Computed values

CaIn2(11-20) slab (P63/mmc, no. 194), 7.3 Å thick | PBEsol (remark: doubtful: the cells may differ in a second way, such as a distortion that only some of them made, so their differences needn't come from the stated change) | density of states within about 0.2 eV of the Fermi energy: 0.612 states/eV per atom